Q: What does PBEsol give for In2Ga3AlAs6 (indium gallium aluminum arsenide) (No. 8) (biaxially strained by +0.5% in the (001) plane)?
A: The longest In–neighbour distance in the first coordination sphere is 2.626 Å and the relative change in the (001) interplanar spacing is -0.400 %.

Task: estimate the PBE result for In3P2As (No. 21) (+1.5% strain applied along the [010] axis).
Answer: longest In–neighbour distance in the first coordination sphere 2.661 Å and average transverse strain -0.499 %